Computed values

1. Ca3Ir2C in C2/c, (101) surface, ending in Ca over Ir: DFT (r2SCAN) outer atoms move out from slab middle (Ca) -1.38 Å
2. monazite-type YPO4(001), outermost layer half a layer of O, subsurface Y: DFT (r2SCAN) outer atoms move out from slab middle (O) 0.49 Å
3. holmium nickel germanide HoNi2Ge2 in I4/mmm, (103) slab, outermost layer Ni, subsurface Ge: DFT (r2SCAN) outer atoms move out from slab middle (Ni) -0.45 Å
4. barium iridium oxide Ba2IrO6 in P6_3mc, (10-10) slab, outermost layer half a layer of Ba, subsurface O: DFT (r2SCAN) outer atoms move out from slab middle (Ba) -0.38 Å
5. Yb-Pd-Ga compound YbPdGa in Pnma, (101) slab, outermost layer PdGa, subsurface Ga: DFT (r2SCAN) outer atoms move out from slab middle (Pd) -0.21 Å, outer atoms move out from slab middle (Ga) -0.20 Å
6. Bi2MgO4 in C2/m, (20-1) surface, ending in Bi over O: DFT (r2SCAN) outer atoms move out from slab middle (Bi) -0.18 Å
7. hafnium tantalum carbide Hf4TaC5 in R-3m, (0001) slab, outermost layer half a layer of Ta, subsurface C: DFT (r2SCAN) outer atoms move out from slab middle (Ta) -0.30 Å
8. C5H6N3NaO7(100) in P2_1/m, outermost layer 2 H, subsurface H2O4: r2SCAN+rVV10 outer atoms move out from slab middle (H) 0.49 Å
9. CsHg in P-1, (001) surface, ending in Hg over Cs: DFT (r2SCAN) outer atoms move out from slab middle (Hg) -0.31 Å
10. diamond (C), (111) slab, outermost layer C, subsurface C: DFT (r2SCAN) outer atoms move out from slab middle (C) -0.11 Å
11. barium copper nitride BaCuN in C2/c, (100) slab, outermost layer half a layer of Cu, subsurface Ba: DFT (r2SCAN) outer atoms move out from slab middle (Cu) 0.03 Å
12. Mn-Ir compound Mn3Ir in P6_3/mmc, (10-11) slab, outermost layer 2 Mn, subsurface MnIr: DFT (r2SCAN) outer atoms move out from slab middle (Mn) -0.04 Å
13. hafnium cobalt phosphide Hf4CoP in P4/mcc, (101) slab, outermost layer 2 Hf, subsurface CoP: DFT (r2SCAN) outer atoms move out from slab middle (Hf) -0.14 Å
14. Mg13Co in C2/m, (001) surface, ending in half a plane of Mg over Mg and 2 Mg: DFT (r2SCAN) outer atoms move out from slab middle (Mg) -0.22 Å
15. beta-VO(SO4) in Pnma, (101) slab, outermost layer O, subsurface V: r2SCAN+U outer atoms move out from slab middle (O) 0.71 Å
16. cerium rhenium boride CeReB4 in Pbam, (100) slab, outermost layer B (out of CeReB), subsurface B, CeRe (out of CeReB), B, B, B, B, CeReB, B, B, CeReB and B: DFT (r2SCAN) outer atoms move out from slab middle (B) -0.37 Å
17. zirconium nickel phosphide Zr2NiP in P2_1/m, (100) slab, outermost layer P, subsurface Zr: DFT (r2SCAN) outer atoms move out from slab middle (P) -0.11 Å
18. La4GeSe3(100) in I4/mmm, outermost layer La4GeSe3, subsurface La4GeSe3: r2SCAN+rVV10 outer atoms move out from slab middle (La) -0.13 Å, outer atoms move out from slab middle (Se) 0.08 Å, outer atoms move out from slab middle (Ge) 0.00 Å
19. barium yttrium oxide Ba3Y2O6 in I4/mmm, (101) slab, outermost layer O, subsurface Y: DFT (r2SCAN) outer atoms move out from slab middle (O) -0.03 Å
20. Na2LiBe2F7 in P-421m, (110) surface, ending in half a plane of Li over 2 F: DFT (r2SCAN) outer atoms move out from slab middle (Li) -0.50 Å
21. cobalt nickel silicide CoNi7Si8 in P-1, (01-1) slab, outermost layer Ni, subsurface Si, Ni, Si, Si and Ni: DFT (r2SCAN) outer atoms move out from slab middle (Ni) -0.12 Å
22. La-Rh-Au compound La2RhAu in Amm2, (100) slab, outermost layer half a layer of LaRh, subsurface LaAu: DFT (r2SCAN) outer atoms move out from slab middle (Rh) -0.33 Å, outer atoms move out from slab middle (La) -0.10 Å
23. thallium silver selenide TlAgSe in Pnma, (100) slab, outermost layer half a layer of Tl, subsurface AgSe, AgSe and 2 Tl: DFT (r2SCAN) outer atoms move out from slab middle (Tl) -0.24 Å
24. Rb3Ta(O2)4(001) in I-42m, outermost layer half a layer of Rb, subsurface 2 O: DFT (r2SCAN) outer atoms move out from slab middle (Rb) -0.43 Å